DFT results

crystal & case & theory & smallest-magnitude principal component of the carbon-13 HFC tensor [MHz] & ¹³C hyperfine tensor eigenvalue with the second-largest absolute value [MHz] & largest-magnitude principal component of the carbon-13 HFC tensor [MHz] & core-polarization contribution to the ¹³C isotropic hyperfine coupling constant [MHz] \\
\hline
diamond (C) & Mn on C's site, charge 0, spin 1/2, about D2d symmetry, nucleus: C with 4 C at 1.53 to 1.55 Å, 3.92 Å from the atom with the most spin, mean of 8 alike & HSE06 & -1.59 & -1.90 & -2.23 & 0.30 \\